{"formula": "Y2ZnAl2", "sg": "Immm", "xc": "DFT (r2SCAN)", "ε′(633 nm)": -4.0, "ε″(633 nm)": 18}